Calculated properties

Within PBEsol on HSE06 geometries, the Fe–B complex (Fe_i–B_Si) in Si-I (charge 0, spin 3/2, about C3v symmetry, nucleus: Si with 4 Si at 2.36 to 2.47 Å and 1 Fe at 2.41 Å, 2.41 Å from the atom with the most spin, mean of 3 alike) is found to have a net spin within the atom's Voronoi cell of 0.087 electrons.
A vacancy of Hf in HfO2 [Pca21] (charge -1, spin 1/2, about C1 symmetry, nucleus: Hf with 7 O at 2.02 to 2.40 Å, 2.4 Å from the atom with the most spin) was studied in DD-PBE0 on HSE06 geometries (remark: the state is in doubt; the electron may be partly the host's own), where its net spin within the atom's Voronoi cell equals 0.001 electrons.
Within PBEsol on HSE06 geometries, the vacancy–C complex (V_N–C_Si) in beta-Si3N4 [P63/m] (charge 0, spin 1/2, on the N site with 3 Si at a mean 1.73 Å, about Cs symmetry, nucleus: Si with 4 N at 1.72 to 1.76 Å, 2.83 Å from the atom with the most spin, mean of 2 alike) is found to have a net spin within the atom's Voronoi cell of 0.019 electrons.
The H–Mg complex (H_i–Mg_Si) in 4H-SiC (4H polytype, charge +1, spin 1, on the quasi-cubic site of Si, about Cs symmetry, nucleus: C with 3 Si at 1.85 to 1.86 Å and 1 Mg at 2.16 Å, 3.39 Å from the atom with the most spin) was studied in r2SCAN on HSE06 geometries, where its net spin within the atom's Voronoi cell equals 0.315 electrons.
The Cu–N complex (Cu_i–N_O) in low quartz (SiO2) (charge +2, spin 1, about C1 symmetry, nucleus: Si with 3 O at 1.57 to 1.64 Å and 1 N at 1.77 Å, 1.77 Å from the atom with the most spin, mean of 2 alike) was studied in DFT-HSE06, where its net spin within the atom's Voronoi cell equals -0.001 electrons, its atomic s spin population ρs (PAW sphere) equals -0.004 electrons, its p-projected spin magnetization within the atom's PAW sphere equals -0.007 electrons and its Nd↑ − Nd↓ in the atom's PAW sphere equals 0.001 electrons.
Within DD-PBE0 on HSE06 geometries, the vacancy–vacancy complex (V_O–V_O) in hafnon (HfSiO4) (charge -3, spin 1/2, about C1 symmetry, nucleus: Si with 3 O at 1.71 to 1.75 Å, 2.66 Å from the atom with the most spin) is found to have a net spin within the atom's Voronoi cell of 0.112 electrons.